Simulation summary

| Crystal | System | Functional | Remark | ¹⁷O QCC (C_Q) [MHz] |
|---|---|---|---|---|
| a-InGaZnO (In:Ga:Zn = 2:1:3) | O atom (bonded to 1 In, 1 Ga and 1 Zn; 3.61 Å from the defect) at an O vacancy holding two H (charge +2; as one H on metal and a hydroxyl; the missing O was bonded to 1 In and 3 Zn; nearest metals Zn at 1.7 Å, Zn at 2.2 Å, Zn at 2.2 Å, In at 2.5 Å and Zn at 3.0 Å) | HSE06 on r²SCAN geometries | such values missed their lab check; a learned potential made the glass | 4.35 |
| a-InGaZnO (In:Ga:Zn = 2:2:1) | O atom (bonded to 2 In and 1 Ga; 3.69 Å from the defect) at interstitial H (charge -1; as H on metal; nearest metals Ga at 1.6 Å, In at 2.5 Å, Zn at 3.3 Å, Zn at 3.3 Å and In at 3.3 Å) | HSE06 on r²SCAN geometries | such values missed their lab check; a learned potential made the glass; usually not the lowest form at this charge; the sign means little, as η is near 1 | 4.60 |